| Crystal | Space group | System | Functional | Remark | Result |
|---|---|---|---|---|---|
| gas-phase ligand exchange Cu(acac)2 + SiH3N(CH3)2 → Cu(N(CH3)2)(acac) + SiH3OC(CH3)(CHC(CH3)(O)) | - | acac: acetylacetonate | transition-state theory with Eckart tunneling on ωB97M-V//ωB97X-D3(BJ) | not checked against measurements | log₁₀ of the rate coefficient in cm³ molecule⁻¹ s⁻¹ at 100 °C in the high-pressure limit -25.8; log₁₀ of the rate coefficient in cm³ molecule⁻¹ s⁻¹ at 200 °C in the high-pressure limit -23.7; log₁₀ of the rate coefficient in cm³ molecule⁻¹ s⁻¹ at 300 °C in the high-pressure limit -22.3; log₁₀ of the rate coefficient in cm³ molecule⁻¹ s⁻¹ at 400 °C in the high-pressure limit -21.3 |
| ZnO | P63mc | shear displacement of 1/3[-12-10] across the (10-10) slip plane, p-type with p = 10×10²⁰ /cm³, glide between planes spaced 1.87 Å | LDA on r²SCAN geometries | not checked against measurements | γus (normal relaxation only) 1168 mJ/m² |
| symmetric Σ17 [001] tilt boundary on (410) in RhAl with the CsCl structure | - | - | r2SCAN meta-GGA | - | largest interstitial site radius, taken to the nearest atomic centre rather than the atom's surface 2.30 Å |
| bare Cu(111) slab | - | O atom (in OH; bonded to H, and to 2 Cu of the surface) of reacted H2O2 (split into 2 × OH (on Cu)), surface concentration Γ = 1.14 nm⁻² | r²SCAN ΔSCF on r²SCAN+rVV10 geometries | not checked against measurements; other products may be lower | O 1s core-level shift relative to O bonded to H and O in gas-phase H2O2 (adsorbate-free surface's work function added) -5.49 eV; initial-state part of the O 1s shift (relative to O bonded to H and O in gaseous H2O2, after adding the adsorbate-free surface's work function) -1.07 eV; final-state (screening) part of the O 1s shift (relative to O bonded to H and O in gaseous H2O2, after adding the adsorbate-free surface's work function) -4.42 eV |
| gas-phase reaction GaMe2(NEtMe) → GaMe2 + NEtMe | - | - | a collision-limit estimate on r²SCAN-D4//PBE0-D3(BJ) | not checked against measurements | log10 of an upper bound on the high-pressure rate constant in s⁻¹ at 200 °C -14.3; log10 of an upper bound on the high-pressure rate constant in s⁻¹ at 300 °C -8.4; log10 of an upper bound on the high-pressure rate constant in s⁻¹ at 400 °C -4.3 |
| Pd impurity at the Σ9 (114)[1-10] symmetric tilt grain boundary in body-centered cubic Mo | - | solute swapped for a Mo atom 1.5 Å from the plane of the boundary, one per 0.84 nm² of boundary area | r2SCAN meta-GGA | this method missed its lab check | impurity segregation energy with respect to the substitutional position in bulk Mo (negative = attractive) -0.86 eV |
| ordered InAs0.25P0.75 | P-43m | interstitial fluorine, chemically ordered alloy | r²SCAN+rVV10 with HSE06 band edges + a hydrogenic model with r²SCAN's band mass | a lower state may be missing | (0/−) CTL above the VBM 0.04 eV; (0/−) CTL below the CBM 1.11 eV |
| Co | Fm-3m | self-supporting film (orientation (111), thickness 0.8 nm), number of atomic layers N = 4 | r²SCAN on rescaled PBEsol geometries | a lower magnetic state may have been missed | N(EF) 0.705 states/(eV atom) |
| amorphous Al2O3 surface bearing 7.2 OH groups per nm² | - | reaction OH* + triazole → C2H2N3* + H2O (triazole = 1,2,4-triazole), lateral cell area: 1.11 nm² | r²SCAN+rVV10 | one patch of a glass that a learned potential made; other bonds change too; the slab has a lower form | bond distance of the new Al-N bond in the final state 2.08 Å |
| methylated amorphous SiO2 (a model of SiOCH), with 2.8 Si-CH3 and 1.4 OH per nm² | - | chlorotrimethylsilane adsorbed, 1.45 nm² cell, gas at 10 Pa | transition-state theory on ωB97M-V//r²SCAN+rVV10 | not checked against measurements; one patch of a glass that a learned potential made; the slab may have a lower form | log10 of the equilibrium fractional coverage of the molecular (non-dissociated) precursor state at 250 °C, ignoring its reactions -6.8 |
| monoclinic HfO2 with a (-103) twin boundary | - | - | r2SCAN meta-GGA | from thin grains and few k-points, so it can be tenths of an eV off; the two grains' band edges are offset, which narrows the gap; a lower structure may exist; may depend on the cell's size | highest occupied level relative to the bulk VBM 0.17 eV; E_LUL − E_CBM,bulk -0.14 eV |
| bare Rh(111) slab | - | C atom (bonded to H, 2 C and Ru; C-C 1.45 to 1.46 Å, C-Ru 2.09 Å) of intact adsorbed Ru(EtCp)2, surface concentration Γ = 1.01 nm⁻² | r²SCAN ΔSCF on r²SCAN+rVV10 geometries | not checked against measurements; partly dissociated, with a bond stretched by over 18% | C 1s binding energy shift relative to C bonded to H, 2 C and Ru in gas-phase Ru(EtCp)2 (1.43, 1.43 and 2.18 Å from its heavy neighbors), with the adsorbate-free surface's work function added -0.56 eV; initial-state part of the C 1s shift (relative to C bonded to H, 2 C and Ru in gaseous Ru(EtCp)2, 1.43, 1.43 and 2.18 Å from its heavy neighbours, after adding the adsorbate-free surface's work function) 1.58 eV; final-state (screening) part of the C 1s shift (relative to C bonded to H, 2 C and Ru in gaseous Ru(EtCp)2, 1.43, 1.43 and 2.18 Å from its heavy neighbours, after adding the adsorbate-free surface's work function) -2.14 eV |
| reaction Al(C2H5)2(acac)* → Al(C2H5)2* + acac* on Al-terminated θ-CuAl2(001) | - | acac: acetylacetonate | harmonic transition-state theory on r²SCAN+rVV10//rev-vdW-DF2 | the same calculation in rev-vdW-DF2 missed its lab check on barriers; the surface itself rearranges; DFT didn't follow the whole path | log10(kf/s⁻¹) at 200 °C 1.9; log10(kf/s⁻¹) at 300 °C 4.0; log10(kf/s⁻¹) at 400 °C 5.4; log10 of the reverse rate constant in s⁻¹ at 300 °C, per site at unit coverages 6.0; reactive sticking coefficient at 300 °C (log10) 0.0 |
| AlHMe2 adsorbed on bare CoSi2(111), ending in a Si-Co-Si trilayer | - | coverage 0.91 per nm², reacted: split into AlCH3 (on Co and Si), H (on Co and Si) and CH3 (on Si), 1 Al-H and 1 Al-C bonds opened | rev-vdW-DF2 | not checked against measurements; counts from the monomer, though the vapour can be largely dimers; other products may be lower | reactive chemisorption energy, gas-phase reference (negative = exothermic) -3.03 eV |
| Hf0.5Zr0.5O2 (polar orthorhombic Pca2₁) doped with Mg on 3.12% of the cation sublattice and charge-balanced by vacancies on 1.56% of O sites | - | (111) layer strained biaxially by -3%, random alloy modelled by a single Zr16Hf15MgO63 SQS, no domain walls, long axis as 1 and polarization direction as 3, fluorite taken as the nonpolar reference | r²SCAN+rVV10 | not checked against measurements | second-order elastic constant C11 438 GPa; second-order elastic constant C22 415 GPa; second-order elastic constant C33 392 GPa; second-order elastic constant C23 141 GPa; second-order elastic constant C13 147 GPa; second-order elastic constant C12 187 GPa |
| an isolated pair of neutral N and Ne atoms | - | lowest electronic state found, relative to the separate atoms | scalar-relativistic CCSD(T) | not checked against measurements | pair interaction energy at an interatomic distance of 1.3 Å 6.218 eV; pair interaction energy at an interatomic distance of 1.4 Å 5.097 eV; pair interaction energy at an interatomic distance of 1.5 Å 4.219 eV; pair interaction energy at an interatomic distance of 1.6 Å 2.904 eV; pair interaction energy at an interatomic distance of 1.8 Å 1.352 eV; pair interaction energy at an interatomic distance of 2 Å 0.614 eV |
| Si dangling bond with two Si and one O back bonds near the Si(001)/HfSiO4 interface | - | 0.6 Å into the Si from interface 2, the lower (001) face of Si against HfSiO4, total charge 0, reaction: Si• + H2O → Si-OH + H | LC-ωPBE | one path at one site in one model; the bonds that change differ from those named; the released atom ends up bonded, not free; the products have a lower arrangement; not checked against measurements | final-state energy, EFS, with the bare neutral dangling bond and H2O in the gas phase as the energy zero -0.22 eV |
| InGaZnO4 | P2/m | Se on O's site, Ga and Zn ordered in rows, charge +1, spin 1/2, on the O site with 2 Ga and 2 Zn at a mean 2.03 Å, about Cs symmetry, nucleus: Se with 2 Ga at 2.33 Å and 2 Zn at 2.35 to 2.51 Å, part of the defect and with the most spin | HSE06 hybrid DFT | this charge is never the stable one | atomic spin population (Voronoi partitioning) 0.558 electrons; site-projected net spin of s character (PAW sphere) 0.011 electrons; PAW-sphere p spin population of the atom 0.406 electrons; d-projected spin magnetization within the atom's PAW sphere -0.001 electrons |
| PtSi thermal ALD (PtCl2(CO)2 → SiH4 → H2 pulse sequence) on PtSi(011) (Si-terminated, b < a < c) | - | doses: 10 Pa for 2 s then 100 Pa for 10 s then 100 Pa for 10 s, with 5 s purges | a mean-field microkinetic model on optB88-vdW//rev-vdW-DF2 (worse than guessing on published processes) | this model missed its lab check; growth from the precursor alone may be false; the model has no sink for the precursor's carbon, so any that stays limits growth; some by-products' volatility is assumed; saturation is unsure, as dense layers rebuild the surface; no growth of PtSi, with solid C favoured; that may be false, as this functional puts deposition too far uphill; not yet steady | net growth per cycle (GPC) of Pt at 100 °C 0.00 atoms/nm²; net growth per cycle (GPC) of Si at 100 °C 0.00 atoms/nm² |
| amorphous InGaZnO_x (In/Ga/Zn molar ratio 5/1/6) | - | H atom (neighbours Zn at 1.60 Å (which has 3 O), Zn at 1.71 Å (4 O); nearest O at 2.40 and 2.81 Å) at interstitial H (charge -1; as H on metal; nearest metals Zn at 1.6 Å, Zn at 1.7 Å, In at 2.7 Å, In at 3.4 Å and Ga at 3.6 Å) | HSE06 on r²SCAN geometries | such values missed their lab check, which had only other elements; a learned potential made the glass; usually not the lowest form at this charge; includes a lasting rearrangement of the glass | ²H quadrupolar coupling constant (C_Q) 0.051 MHz; η (EFG) 0.89 |
| amorphous Si3N4 with 4.3×10¹⁴ cm⁻² NH2 and 4.3×10¹⁴ cm⁻² NH | - | reaction [C4H8O]* + Mo(PhEt)2 → [C4H8O]Mo(PhEt)* + PhEt (Mo(PhEt)2 = bis(ethylbenzene)molybdenum) at a full inhibitor layer of butanal (bound by butanal → C4H8O*; 0.9 per nm²), 1.16 nm² surface unit cell, gas-phase pressure of 10 Pa | transition-state theory on ωB97M-V//r²SCAN+rVV10 | not checked against measurements; crowded by its periodic images; from a constrained structure, not a true saddle; its edge-sharing tetrahedra may be unusually reactive; one patch of a glass that a learned potential made; the slab has a lower form; with estimated vibrations | log k (base 10, k in s⁻¹) for the surface reaction from the adsorbed state at 250 °C -12.2 |
| vacant N site close to the coherent, pseudomorphic Al0.25Ga0.75N/GaN(0001) interface | - | 6.2 Å deep in GaN from interface 2, the N-polar (000-1) face of GaN in contact with Al0.25Ga0.75N, 4-fold Ga coordinated | HSE06 hybrid DFT | one site in one model; this method missed its lab check | Fermi level position above the Al0.25Ga0.75N VBM where the stable charge state changes between +1 and 0 3.27 eV; trap depth below the Al0.25Ga0.75N conduction band edge, +1/0 transition 0.44 eV; Fermi level position above the GaN VBM where the stable charge state changes between 0 and -1 3.18 eV; trap depth below the GaN conduction band edge, 0/-1 transition 0.03 eV; Fermi level position above the Al0.25Ga0.75N VBM where the stable charge state changes between 0 and -1 3.33 eV; trap depth below the Al0.25Ga0.75N conduction band edge, 0/-1 transition 0.38 eV |
| single Rh atom on suspended monolayer h-BN with a B monovacancy, 6% biaxial tension applied | - | - | HSE06+rVV10 on r²SCAN+rVV10 geometries | the same calculation in r2SCAN+rVV10 missed its lab check | depth of the deepest binding site below the free-atom energy (positive if bound) 8.36 eV; saddle-point energy for passing through, measured from the free-atom limit -7.20 eV; energy relative to an adatom on the pristine sheet at its deepest site -6.97 eV; transition-state energy for passing through the sheet, relative to an adatom on the pristine sheet -5.80 eV |
| ionizing electron–TeBr(NH2) collision in the gas phase that yields the TeBr cation, a neutral NH2 fragment and 2 free electrons | - | - | CCSD(T)//ωB97X-D3(BJ) | not checked against measurements | 0 K thermochemical limit for the reaction 10.97 eV |
| the aqueous equilibrium [Cu(H2O)6]²⁺ + SO4²⁻ ⇌ [Cu(SO4)(H2O)5] + H2O | - | ligand, in any protonation state: sulfate | ωB97M-V/SMD//B3LYP-D4 with no outer waters | this method missed its lab check; the method's mean absolute error on like measurements is 8.1 log units | log10 K_assoc at T = 25 °C 11.7; ΔG°_rxn(25 °C) -66.9 kJ/mol |
| Ru(0001), with a quarter layer of O in hcp hollows (2×2) | - | C atom (in C6H18N3Ti; bonded to 3 H and N; one of 6 alike) of the adsorbed product of the step Ti(NMe2)4 → Ti(NMe2)3* + NMe2*, coverage 0.99 per nm² | r²SCAN ΔSCF on r²SCAN+rVV10 geometries | not checked against measurements; the product may have lower forms | initial-state part of the C 1s shift (relative to C bonded to 3 H and N in gaseous Ti(NMe2)4, after adding the adsorbate-free surface's work function) 1.60 eV |
| Heusler Ni2TaGa | - | structure optimized with r2SCAN | r2SCAN meta-GGA | the lattice has imaginary phonons at 295 K in one or more functionals | ρ₀λ product (constant mean free path approximation) 12.3 ×10⁻¹⁶ Ω m² |
| amorphous In-Ga oxide (In:Ga = 1:1) | - | 36 Ga atoms, defect-free, quenched sample 4 | r2SCAN meta-GGA | not checked against measurements; a learned potential made the glass | average initial-state Ga 1s binding energy shift of the 27 atoms coordinated by 4 O, relative to the average over all Ga atoms 0.03 eV; average initial-state Ga 1s binding energy shift of the 8 atoms coordinated by 5 O, relative to the average over all Ga atoms -0.11 eV |
| CuAu-ordered GaAlAs2 | P-4m2 | P on Al's site, an ordered alloy, in the growth that favours it most, with chemical potentials relative to the elements of -0.24 eV for P and -1.25 eV for Al | r²SCAN with HSE06 band edges | not checked against measurements | E_form at the VBM (q = +2) 0.38 eV; E_form at the VBM (q = +1) 1.13 eV; E_form at the VBM (q = 0) 2.25 eV; E_form at the VBM (q = -1) 4.02 eV; E_form (EF at midgap) 2.05 eV |
| ordered Hf0.5Zr0.5O2 | Pc | complex of interstitial hydrogen and a zirconium monovacancy, polar orthorhombic phase, Hf and Zr in alternate (001) planes, charge -3, C1 symmetry, local vibrational mode: the 2nd highest of 2, a bend or wag of H across its bond to O | PBEsol at r²SCAN's lattice | - | harmonic vibrational frequency 815 cm^-1 |
| AlSb | F-43m | Be on Al's site, charge -1, no free-carrier scattering, 1e20 defects/cm³ | HSE06 (partly with r²SCAN force constants) + T-matrix and Boltzmann transport | the same calculation in r2SCAN missed its lab check on dopants that give free carriers | lattice thermal conductivity κL at 300 K in the mass-only approximation for defect scattering 63.4 W/(m K) |
| 4H-SiC | - | substitutional sulfur on the carbon site, Wyckoff 2b, 4 × Si at ⟨d⟩ = 1.88 Å, all Δμ = 0 relative to the elements | rev-vdW-DF2 with HSE06 band edges | not converged with the cell's size; not checked against measurements | E_form (EF at midgap) 1.99 eV; most stable charge state with the Fermi level at midgap 2 e |